Q: What does LAK on r2SCAN geometries give for an In atom (bonded to 5 O at 2.09 to 2.15 Å) in a-InGaZnO4 at a low density of 5.53 g/cm³ (defect-free quenched configuration #3) (remark: such values missed their lab check, which had only other elements; a learned potential made the glass)?
A: The nuclear quadrupole interaction constant C_Q(¹¹⁵In) is 341 MHz.